Simulation summary

| formula | symmetry | case | method | remark | result | lab value |
|---|---|---|---|---|---|---|
| an isolated pair of neutral Mo and Bi atoms | - | lowest electronic state found, relative to the separate atoms | scalar-relativistic r2SCAN | not checked against measurements | V(r = 0.9 Å) 475.6 eV; V(r = 1 Å) 304.1 eV; V(r = 1.1 Å) 200.3 eV | - |
| Mo_Si in Mo$_3$Si(110) (Si-terminated, top-plane site) | - | - | RPBE on rescaled rev-vdW-DF2 geometries | the same calculation in rev-vdW-DF2 missed its lab check on pure metals | substitution energy of Mo for Si relative to bulk Mo and bulk Si 2.61 eV; impurity segregation energy, E(this site) − E(same site type 3.2 Å deep) 0.53 eV | - |
| free-standing ZrO$_2$ slab (parent phase: cubic Fm-3m, orientation: (111), cation layers: 3) | - | bare slab, symmetry preserved | one-shot HSE06 on r2SCAN+rVV10 orbitals and geometries | not checked against measurements; keeps its phase only while its symmetry is held | specific surface energy (mean of both faces) 1.0 J/m2; relative energy ΔE referenced to monoclinic P21/c bulk 628.0 meV per cation | - |
| iridium (Ir) | #225 | sheared along [$\bar{1}$$\bar{1}$2] on (111), cell otherwise free to relax | r²SCAN | - | lowest phonon frequency at 10.5% shear strain (small-supercell wavevectors, translational modes excluded, negative if imaginary) 2.20 THz; lowest phonon frequency at 14% shear strain (small-supercell wavevectors, translational modes excluded, negative if imaginary) 1.42 THz | - |
| Pca2_1 HfO$_2$ (101) slab in vacuum (6 cation layers) | - | polar axis along c, 1×2 supercell, 1 O²⁻ transferred from the negative to the positive surface per 73 Å² | r2SCAN+rVV10 | not checked against measurements | mean Bader charge of the cations in cation layer 1 from the face the polarization points toward 2.57 e; mean Bader charge of the cations in cation layer 2 from the face the polarization points toward 2.64 e; mean Bader charge of the cations in cation layer 3 from the face the polarization points toward 2.65 e; mean Bader charge of the cations in cation layer 4 from the face the polarization points toward 2.66 e; mean Bader charge of the cations in cation layer 5 from the face the polarization points toward 2.65 e; mean Bader charge of the cations in cation layer 6 from the face the polarization points toward 2.58 e | - |
| zinc-blende Si$_{0.5}$Ge$_{0.5}$ | #216 | Ru$_{Si}$ defect, ordered alloy, lowest-energy configuration for each charge state | HSE06 | the same atoms are lower as another defect; a charge isn't stable at this strain; not checked against measurements | change in charged-state formation energy at E$_F$ = VBM, q = -1, hydrostatic ΔV/V = -1.5% -3 meV; formation energy relative to the unstrained crystal at -2% biaxial strain in the (001) plane, most stable orientation, defect charge -1, Fermi energy at the valence band edge -216 meV; formation energy relative to the unstrained crystal at +2% biaxial strain in the (001) plane, most stable orientation, defect charge -1, Fermi energy at the valence band edge -253 meV | - |
| amorphous SiO$_2$ with 4.1 OH/nm² | - | reaction [C2H3O2]* + AlMe3 → Me* + [C2H3O2]AlMe2 (AlMe3 = trimethylaluminium) at a full inhibitor layer of acetic acid (bound by AcOH + OH* → C2H3O2* + H2O; 3.4 per nm²), 1.45 nm² of surface per supercell | r2SCAN+rVV10 | not checked against measurements; one patch of a glass that a learned potential made; the slab has a lower form | reaction energy from the separated reactants to the adsorbed products -1.93 eV; ΔE$_{rxn}$ (separated reactants → separated products) -1.22 eV | - |
| HfSiO4 on Si(001) | - | O atom (bonded to 2 Si at 1.64 Å with an angle of 144°; 4.1 Å from the defect's centre; 0.1 Å into the Si from the interface) at a Si dangling bond (backed by three Si) (charge 0; spin moment 1 μB; 0.6 Å into the Si from the interface) in a stack | HSE06 | one small model of the interface | ground-state IAO charge of O -0.90 e | - |
| bulk ZrF4 | C2/c | etch reaction ZrF4(s) + 4 Hhfac(g) → Zr(hfac)4(g) + 4 HF(g) | ωB97M-V//r2SCAN+rVV10 | only r2SCAN+rVV10 has a lab check's verdict | overall reaction energy per removed atom 1.83 eV | - |
| aqueous Si(OSiH$_3$)(OH)F-OSiH$_3$ + HF$_2$⁻ reaction (Si–O cleavage, SiO$_2$ cluster model) | - | microsolvated by 3 extra waters, 1 mol/L etchant, associative route | ωB97M-V/C-PCM//B3LYP-D4 | this method missed its lab check | Gibbs free energy of the reactant complex relative to the separated reactants at 25 °C 18.0 kJ mol⁻¹; G$_{rel}$ of the 1st TS (Si–F formation with 2-fold H transfer, 25 °C, separated reactants as reference) 38.8 kJ mol⁻¹; Gibbs free energy of the intermediate (adduct) relative to the separated reactants at 25 °C 13.2 kJ mol⁻¹; G$_{rel}$ of transition state 2 (H transfer and Si–O bond rupture, 25 °C, zero at the isolated reactants) 44.2 kJ mol⁻¹; free energy of the product complex with respect to the isolated reactants at 25 °C 0.9 kJ mol⁻¹ | - |
| the gas-phase dissociation HfCl2(OH)2 → HfCl(OH)2 + Cl | - | - | r2SCAN-D4//ωB97X-D3(BJ) | not checked against measurements | bond cleavage energy at 0 K 5.32 eV | - |
| CaCu4In | F-43m | averaged over orientations, single crystal with fully diffuse surfaces | r2SCAN + a Boltzmann size-effect model | not checked against measurements; its bulk resistivity comes from a calculation that missed its lab check | resistivity of a 5 nm wide square wire at 295 K 38.9 μΩ·cm; resistivity of a 10 nm wide square wire at 295 K 26.4 μΩ·cm; resistivity of a 20 nm wide square wire at 295 K 20.1 μΩ·cm; resistivity of a 50 nm wide square wire at 295 K 16.5 μΩ·cm | - |
| Ir_Zr in a-Ru$_{50}$Zr$_{50}$ | - | averaged over the different sites | PBEsol on r2SCAN geometries | not checked against measurements; a learned potential made the glass; only 1 site gave a value; sites were chosen for an easy hop of the host's atom | E$_{bind}$ to an adjacent Zr vacancy (> 0 for attraction) -0.01 eV; vacancy exchange barrier with a neighboring Zr vacancy 0.50 eV | - |
| SiMeCl3 adsorbed on bare α-Al2O3(0001) | - | coverage 0.73 per nm², reacted: split into SiCH3Cl2 (on Al and O) and Cl (on Al), 1 Si-Cl bond opened | RPBE-D3//r2SCAN+rVV10 | not checked against measurements; other products may be lower | energy change on reactive adsorption of the gas-phase molecule (negative if exothermic) -2.26 eV | - |
| aqueous [Sc(OH)2(H2O)4]⁺ | - | octahedral, singlet | ωB97M-V/SMD//B3LYP-D4 with 12 explicit outer waters | - | avg. total IAO charge on outer H₂O 0.39 e | - |
| cyclo[C(CHCH)CH(O)CHCHCHCH](ads) + O(ads) → cyclo[C(CHC)CH(O)CHCHCHCH](ads) + OH(ads) on Ru(10$\bar{1}$5) | - | - | harmonic transition-state theory on rev-vdW-DF2 | this method missed its lab check on barriers | log₁₀(k$_1$/s⁻¹), forward step, per site with θ = 1 for each adsorbed reactant, T = 200 °C -1.2; log₁₀(k$_1$/s⁻¹), forward step, per site with θ = 1 for each adsorbed reactant, T = 300 °C 1.3; log₁₀(k$_1$/s⁻¹), forward step, per site with θ = 1 for each adsorbed reactant, T = 400 °C 3.0; log10 k$_b$ (s⁻¹ per site, unit coverages) at 300 °C -2.1 | - |
| bare amorphous InGaZnO4 | - | etch step *ZnCl + HCl(g) → *ZnCl-Cl + H (on 1 O) (HCl splitting its H-Cl bond; once the site has reacted with 1 HCl), at a site with one Zn that starts bonded to O at 1.96, O at 1.97, O at 2.05 and Cl at 2.30 Å, 1.16 nm² cell | transition-state theory on rev-vdW-DF2//r2SCAN+rVV10 | not checked against measurements; a barrierless path may exist; one patch of a glass that a learned potential made; the reference surface relaxed to a lower form | base-10 logarithm of the reaction rate in s⁻¹ per unoccupied site, starting from the gaseous reactant at 1 Torr and 600 °C 4.5; log10 k (k in s⁻¹, reaction from the adsorbed state, 25 °C) 9.5; log10 k (k in s⁻¹, reaction from the adsorbed state, 250 °C) 10.9; log10 k (k in s⁻¹, reaction from the adsorbed state, 600 °C) 11.6 | - |
| H adsorbed on free-standing single-layer 2H-WS$_2$ | - | - | r2SCAN+rVV10 | not checked against measurements | E$_{form}$ (neutral, from H$_2$ gas) 1.87 eV | - |
| YAu$_2$Si$_2$ | #139 | - | PBEsol | - | unit-cell edge length a 4.2155 Å; lattice parameter c 10.1318 Å | a = 4.23, c = 10.18 Å (ThCr2Si2 type, X-ray powder diffraction) |
| Si(001)-(2×1):H at an in-plane strain of −3.0% | - | reaction Ge2H6(g) + H* → GeH3* + GeH4(g) (exchange with a surface group; the two bonds swap partners) at a surface Si atom, slab model with a 2.22 nm² lateral cell | HSE06-D3(BJ)//r2SCAN+rVV10 | not checked against measurements | adsorption energy prior to reaction, negative for binding -0.49 eV; ΔE$_{rxn}$ from the separated reactants to the separated products -0.27 eV; reaction energy from separated reactants to adsorbed products, before desorption -0.51 eV; energy required to desorb the gaseous product 0.25 eV | - |
| bare C54-TiSi2(001) | - | reaction Mo(NMe2)4 → Mo(NMe2)3* + NMe2* (Mo(NMe2)4 = tetrakis(dimethylamido)molybdenum), 1.57 nm² cell, gas at 10 Pa | transition-state theory on r2SCAN+rVV10 | this method missed its lab check on sticking probabilities; a structure isn't fully relaxed; other bonds change too; the product can fall back, so it assumes a further step that takes 1 s; the slab has a lower form; with estimated vibrations | log10(net TOF / s⁻¹) at 150 °C, without competing reactions -5.2; log10(net TOF / s⁻¹) at 250 °C, without competing reactions -4.5; log10(net TOF / s⁻¹) at 350 °C, without competing reactions -3.9; log10(net TOF / s⁻¹) at 450 °C, without competing reactions -3.5 | - |
| aqueous cleavage of the Si-O bond of Si((CH2)3NH2)(OH)2-OSiH3 (a cluster model of a low-k film or a silane's monolayer) by HF with H3O⁺ | - | 3 more waters included explicitly, 1 mol dm⁻³ etchant with its components already associated, proceeds associatively | ωB97M-V/C-PCM//B3LYP-D4 | this method missed its lab check; the change with temperature is unreliable | log10(k$_{Eyring}$/s⁻¹) per bond at 80 °C with 1 mol/L pre-associated etchant 7.0 | - |
| the gas-phase dissociative electron attachment e⁻ + POI → PI⁻ + O | - | - | CCSD(T)//ωB97X-D3(BJ) | not checked against measurements | 0 K thermochemical threshold energy 4.79 eV | - |
| wurtzite GaN with Ge on 6.25% of the cation sites and compensating vacancies on 2.08% of the cation sites | - | stress-free, one quasi-random Ga44Ge3N48 cell, single domain | LDA | not checked against measurements | piezoelectric constant e$_{33}$ 0.84 C/m2; piezoelectric constant e$_{31}$ -0.45 C/m2; piezoelectric constant e$_{15}$ -0.33 C/m2; effective e$_{31}$ of a clamped film -0.65 C/m2 | - |
| 3C-silicon carbide | #216 | Mn$_{i}$ defect | DD-RSH-CAM | this charge state isn't settled | nearest-neighbour Mn–C distance, charge state +2 1.96 Å | - |
| Re(0001) with 3.8 Cl per nm² on its terrace | - | etch step *ReCl + *Cl → ReCl2(g) (the Re is an adatom, and takes Cl from the terrace), 1.05 nm² cell | r2SCAN+rVV10 | - | r(Re-Cl) at the TS, bond formed 2.65 Å; length of the shortest of 3 scissile Re-Cl bonds in the transition-state geometry 2.64 Å; length of the longest of 3 scissile Re-Cl bonds in the transition-state geometry 4.68 Å; lower bound on the barrier's imaginary frequency along the reaction coordinate at the transition state 86 cm-1 | - |
| glassy In$_2$O$_3$ | - | O atom (neighbours In at 2.04 Å (which has 4 O), In at 2.08 Å (6 O), In at 2.15 Å (5 O); 2.31 Å from the defect) at an O vacancy (charge 0; the missing O was bonded to 4 In; nearest metals In at 1.8 Å, In at 2.0 Å, In at 2.6 Å, In at 3.0 Å and In at 3.7 Å), 1 eV line broadening, absolute energy scale set by the measured peak of ZnO | r2SCAN with half a core hole | not checked against measurements; a learned potential made the glass; it may ionize in a larger cell | peak absorption cross section at the oxygen K edge (1st peak out of 4) 0.91 Mb; oxygen K-edge photoabsorption cross section at peak 2 of 4 0.88 Mb; photoabsorption cross-section σ at the 3rd of 4 O K-edge peaks 0.83 Mb; photoabsorption cross-section σ at O K-edge peak 4 of 4 0.81 Mb | - |
| ZrNbP | Pnma | r2SCAN structure, axes b < a < c | HSE06 + Boltzmann transport with a constant mean free path | not checked against measurements | Δρ$_⊥$/ρ$_0$ (orbital, averaged over three axes, Bλ = 100 T·nm) 3.6 %; Δρ$_⊥$/ρ$_0$ (orbital, averaged over three axes, Bλ = 1000 T·nm) 100 %; ordinary (orbital) longitudinal magnetoresistance averaged over three axes at a field–mean-free-path product of 100 T nm 1.5 %; ordinary (orbital) longitudinal magnetoresistance averaged over three axes at a field–mean-free-path product of 1000 T nm 24 % | - |
| gas-phase addition of CH$_3$OH to RuO$_4$ to form RuO$_3$(CH$_3$O)(OH) | - | - | transition-state theory with Eckart tunneling on PW6B95-D3(BJ)//ωB97X-D3(BJ) | not checked against measurements; may be far slower at low pressure | log10(k$_∞$/cm³ molecule⁻¹ s⁻¹) at 100 °C -29.4; log10(k$_∞$/cm³ molecule⁻¹ s⁻¹) at 200 °C -26.1; log10(k$_∞$/cm³ molecule⁻¹ s⁻¹) at 300 °C -23.9; log10(k$_∞$/cm³ molecule⁻¹ s⁻¹) at 400 °C -22.3 | - |
| wurtzite AlN with B on 16.7% of the cation sites and Gd on 16.7% of the cation sites | - | stress-free, one quasi-random Al32B8Gd8N48 cell | PBEsol | - | longitudinal acoustic velocity along c (open circuit) 8.14 km s⁻¹ | - |
| [Ti(OH)$_4$(H$_2$O)$_2$](aq) + C$_6$H$_{13}$NO$_4$ ⇌ [Ti(C$_6$H$_{11}$NO$_4$)(OH)$_2$](aq) + 4 H$_2$O | - | ligand, in any protonation state: bicinate | PBE0-D3(BJ)/SMD//B3LYP-D4 with 12 explicit outer waters | not checked against measurements, and ωB97M-V/SMD's mean absolute error on binding constants is 1.8 log units | log K at 25 °C 14.6 | - |
| phosphosilicate glass (PSG) with P:Si = 1:8 (Si$_{32}$P$_4$O$_{74}$ model) | - | one N2 molecule, transition state at the bottleneck of one cell, in a ring of 9 Si, 1 P and 10 O atoms, centered 2.15 Å from the nearest atom of the unperturbed glass, shortest contact N–O 2.56 Å | r2SCAN+rVV10 | the glass is a bond-switching model | net charge of the molecule from Bader analysis -0.03 e; intramolecular bond length 1.112 Å; greatest distance moved by any atom of the glass 0.55 Å; strain energy stored in the glass 0.45 eV | - |